Crystal  Theory  Remark  Result
reaction Hf(N(CH3)2)2N* + H* → Hf(N(CH3)2)N* + HN(CH3)2* on Hf/N-terminated HfN(100)  harmonic transition-state theory on r2SCAN+rVV10//rev-vdW-DF2  the same calculation in rev-vdW-DF2 missed its lab check on barriers; the program warned about an electronic state; the saddle is only one stage's, and another may be higher; a much lower path may exist; DFT didn't follow the whole path  log10 of the forward reaction rate per site in s⁻¹ at unit coverages and 200 °C -16.6; log10 of the forward reaction rate per site in s⁻¹ at unit coverages and 300 °C -11.4; log10 of the forward reaction rate per site in s⁻¹ at unit coverages and 400 °C -7.7; log₁₀(k_−1/s⁻¹), reverse step, per site with θ = 1 for each reacting adsorbate, T = 300 °C 4.9
dissociation of adsorbed Al(CH3)2Cl2 into adsorbed Al(CH3)Cl2 and CH3 on the Al-terminated Al3Ta(110) surface  harmonic transition-state theory on rev-vdW-DF2  this method missed its lab check on barriers; a lower path, on which other bonds change too, may exist  200 °C forward rate constant, log10(k/s⁻¹) 1.6; 300 °C forward rate constant, log10(k/s⁻¹) 3.6; 400 °C forward rate constant, log10(k/s⁻¹) 5.0; log₁₀(k_−1/s⁻¹), reverse step, per site with θ = 1 for each reacting adsorbate, T = 300 °C -0.6
CH3C(CH3)CH3* dissociation to CH3C(CH2)CH3* + H* over ε-TaN(10-11) with N termination  harmonic transition-state theory on RPBE//rev-vdW-DF2  -  200 °C forward rate constant, log10(k/s⁻¹) 13.0; 300 °C forward rate constant, log10(k/s⁻¹) 13.1; 400 °C forward rate constant, log10(k/s⁻¹) 13.1; log₁₀(k_−1/s⁻¹), reverse step, per site with θ = 1 for each reacting adsorbate, T = 300 °C 5.1
N2H4* + F* → NH2NH* + HF* on the Mo/N-terminated β-Mo2N(001) surface  harmonic transition-state theory on RPBE//rev-vdW-DF2  a lower minimum lies just before the saddle  log10 of the forward reaction rate per site in s⁻¹ at unit coverages and 200 °C 1.6; log10 of the forward reaction rate per site in s⁻¹ at unit coverages and 300 °C 3.6; log10 of the forward reaction rate per site in s⁻¹ at unit coverages and 400 °C 5.0
the reaction CN* → C* + N* on Mo(110)  harmonic transition-state theory on RPBE//rev-vdW-DF2  -  200 °C forward rate constant, log10(k/s⁻¹) -1.4; 300 °C forward rate constant, log10(k/s⁻¹) 1.2; 400 °C forward rate constant, log10(k/s⁻¹) 3.0; log₁₀(k_−1/s⁻¹), reverse step, per site with θ = 1 for each reacting adsorbate, T = 300 °C -3.0
SiHN(CH3)2(ads) → SiN(CH3)2(ads) + H(ads) on Si-terminated CoSi2(111)  harmonic transition-state theory on r2SCAN+rVV10//rev-vdW-DF2  the same calculation in rev-vdW-DF2 missed its lab check on barriers  200 °C forward rate constant, log10(k/s⁻¹) 5.4; 300 °C forward rate constant, log10(k/s⁻¹) 6.8; 400 °C forward rate constant, log10(k/s⁻¹) 7.8; log₁₀(k_−1/s⁻¹), reverse step, per site with θ = 1 for each reacting adsorbate, T = 300 °C 3.6
cleavage of a bond to Cl in SiCl2N(C(CH3)(NCH3))(CH3)* forming SiClN(C(CH3)(NCH3))(CH3)* and Cl* on δ-Ni2Si(100) with Ni termination (lattice constants b < a < c)  harmonic transition-state theory on rev-vdW-DF2  this method missed its lab check on barriers  200 °C forward rate constant, log10(k/s⁻¹) 9.3; 300 °C forward rate constant, log10(k/s⁻¹) 9.8; 400 °C forward rate constant, log10(k/s⁻¹) 10.1; log₁₀(k_−1/s⁻¹), reverse step, per site with θ = 1 for each reacting adsorbate, T = 300 °C 6.5
reaction [CH3][N]1[Si]2[N]([CH3])[C]12[CH3]* → cyclo[C(CH3)N(CH3)SiN(CH3)]* on Ir(111)  harmonic transition-state theory on rev-vdW-DF2  this method missed its lab check on barriers; an earlier saddle may be higher; further bonds break past the saddle  200 °C forward rate constant, log10(k/s⁻¹) -1.0; 300 °C forward rate constant, log10(k/s⁻¹) 0.7; 400 °C forward rate constant, log10(k/s⁻¹) 1.9; log10(k_−1/s⁻¹), reverse step, T = 300 °C 7.9
the reaction C2H4* → CH2CH* + H* on Si-terminated TiSi(210) (axes b < c < a)  harmonic transition-state theory on rev-vdW-DF2  this method missed its lab check on barriers  200 °C forward rate constant, log10(k/s⁻¹) 5.2; 300 °C forward rate constant, log10(k/s⁻¹) 6.6; 400 °C forward rate constant, log10(k/s⁻¹) 7.5; log₁₀(k_−1/s⁻¹), reverse step, per site with θ = 1 for each reacting adsorbate, T = 300 °C 4.5; log10 of the probability of reaction per surface impingement from the gas at 300 °C -3.5
*CH3CH(CH3)CH2CH(CH3)CH3 → *CH3CH(CH3)CH2C(CH3)CH3 + *H over Ru(10-11)  harmonic transition-state theory on rev-vdW-DF2  this method missed its lab check on barriers  200 °C forward rate constant, log10(k/s⁻¹) 7.0; 300 °C forward rate constant, log10(k/s⁻¹) 8.0; 400 °C forward rate constant, log10(k/s⁻¹) 8.7; log₁₀(k_−1/s⁻¹), reverse step, per site with θ = 1 for each reacting adsorbate, T = 300 °C 6.6; log10 of the probability of reaction per surface impingement from the gas at 300 °C -1.9
reaction AlH(Cp)* → AlH* + (Cp)* on Al-terminated Al3Ti(110)  harmonic transition-state theory on rev-vdW-DF2  this method missed its lab check on barriers; the saddle has no imaginary mode on a rigid slab  200 °C forward rate constant, log10(k/s⁻¹) 6.3; 300 °C forward rate constant, log10(k/s⁻¹) 7.5; 400 °C forward rate constant, log10(k/s⁻¹) 8.3; log₁₀(k_−1/s⁻¹), reverse step, per site with θ = 1 for each reacting adsorbate, T = 300 °C 10.1
splitting of chemisorbed SiFCH3 into adsorbed SiCH3 and a fluorine adatom on Si-terminated C54-type TiSi2(111)  harmonic transition-state theory on rev-vdW-DF2  this method missed its lab check on barriers  200 °C forward rate constant, log10(k/s⁻¹) 4.8; 300 °C forward rate constant, log10(k/s⁻¹) 6.2; 400 °C forward rate constant, log10(k/s⁻¹) 7.2; log₁₀(k_−1/s⁻¹), reverse step, per site with θ = 1 for each reacting adsorbate, T = 300 °C 8.3